First-principles data

With r²SCAN, we obtain for ordered PbS0.75Te0.25 in No. 12 a theoretical density of 7.658 g/cm³, an average nearest-neighbor distance of 3.021 Å, an a-axis lattice constant of 14.35 Å, a cell parameter along the b axis of 4.322 Å, a lattice parameter c of 7.467 Å and a conventional unit-cell parameter β of 99.78 degrees. Calculations on Sm2CN2O2 in No. 164 with PBEsol+SOC yield a net magnetization of 1.4 μB/atom. Calculations on HfTi2PdNi3P4 in No. 6 (on the lattice of HfTi2PdNi3As4) with vdW-DF yield an electronic DOS in a window of about ±0.4 eV centered on the Fermi energy of 0.431 states/eV per atom. With HSE06+D3(BJ), we obtain for Sb2Te3 in No. 166 (on the lattice of Pt2Te3) a calculated band-gap energy of 0.0 eV. Experiment gives unstrained Sb2Te3 (tetradymite, R-3m) a band gap of 0.3 eV (298 K). With LAK, we obtain for the tin copper sulfide Sn2Cu5S7 in No. 5 an electronic DOS in a window of about ±0.4 eV centered on the Fermi energy of 0.395 states/eV per atom. With MACE-MPA-0 (machine-learned potential), we obtain for Mg2Pb2S3Se in No. 35 (remark: without LO-TO splitting) a highest-frequency Γ mode without LO–TO splitting of 269 cm⁻¹. With HSE06+D3(BJ), we obtain for GaAlNBi in No. 31 (+1.2% biaxial strain in the (010) plane) a calculated band-gap energy of 0.0 eV. Calculations on SnGe12Si in No. 160 (at 8 GPa) with PET-OMAD-S (machine-learned potential) yield a cell volume per atom of 21 A^3/atom. With TM, we obtain for Hg2CuTi-type Ti2FeGa (+1.2% uniaxial strain along [111]) an electronic DOS in a window of about ±0.2 eV centered on the Fermi energy of 1.676 states/eV per atom, a Fermi velocity averaged over the Fermi surface of 1.471 10⁵ m/s, a strain-induced change in total energy of 1.068 meV per atom and an axial stress under uniaxial loading (tensile positive) of 2.307 GPa. Calculations on ZnHg4Se2Te3 in No. 119 with r²SCAN yield a calculated band-gap energy of 0.0 eV. Calculations on the rubidium lanthanum bismuth sulfide Rb2LaBiS4 in No. 10 (at 1 GPa) with r²SCAN yield an a-axis lattice constant of 7.283 Å, a cell parameter along the b axis of 4.212 Å, a lattice parameter c of 7.984 Å, a theoretical density of 4.605 g/cm³ and an average nearest-neighbor distance of 2.976 Å. With HSEsol, we obtain for ordered In0.75Ga0.25Sb in No. 121 (+1% uniaxial strain along [110]) a calculated band-gap energy of 0.2 eV. With r²SCAN, we obtain for the uranium copper germanide UCuGe in No. 187 an electronic DOS in a window of about ±0.2 eV centered on the Fermi energy of 1.321 states/eV per atom, a Fermi velocity averaged over the Fermi surface of 1.258 10⁵ m/s, a near-EF spin polarization of 83.85 % and a maximum spin magnetic moment on a single atom of 2.448 μ_B. Calculations on Cu5PtNi2 in I4/mmm with EAM (force field) yield a second-order elastic constant C44 of 94.17 GPa, a VRH Poisson's ratio of 0.321, a polycrystalline longitudinal sound velocity of 4.632 km s⁻¹, a transverse elastic wave velocity in the polycrystal of 2.377 km s⁻¹ and an elastic-constant Debye temperature TD of 350.8 K. With PBEsol, we obtain for Zn2SnGeAs4 in No. 5 a cell volume per atom of 24 A^3/atom. With LDA, we obtain for intermetallic TaNbWMo in No. 216 an electronic DOS in a window of about ±0.2 eV centered on the Fermi energy of 0.566 states/eV per atom and a Fermi velocity averaged over the Fermi surface of 8.316 10⁵ m/s. Calculations on MgPb3Sn2S6 in P3m1 (-1.5% biaxial strain in the (0001) plane) with r²SCAN yield a cell volume per atom of 24 A^3/atom. With MS0, we obtain for Hf4CN3 in No. 65 a calculated band-gap energy of 0.0 eV. Calculations on Ti2Ru2In in P4/mbm (on the lattice of Ti2Ni2In) with PBEsol yield an electronic DOS in a window of about ±0.2 eV centered on the Fermi energy of 0.946 states/eV per atom. With optB88-vdW, we obtain for 1T-TaS2 an electronic DOS in a window of about ±0.4 eV centered on the Fermi energy of 0.482 states/eV per atom and a total energy with respect to the Fmm2 structure of 4.53 meV per atom. Calculations on the vanadium molybdenum selenide V2MoSe6 in No. 1 (Cm order) with HSE06+D3(BJ) (remark: doubtful: it includes the strain energy of another functional's geometry) yield a ΔE relative to the C2/m configuration of 11.96 meV per atom. Calculations on intermetallic MnFe4PdCo2 in No. 47 with MACE-MPA-0 (machine-learned potential) yield a cell volume per atom of 12 A^3/atom. Calculations on C52H46O4 in No. 2 (at 1 GPa) with r2SCAN+D3(BJ) (remark: without LO-TO splitting) yield a highest-frequency Γ mode without LO–TO splitting of 3309 cm⁻¹. With BEEF-vdW, we obtain for intermetallic Au7Ni in No. 139 a cell volume per atom of 18 A^3/atom.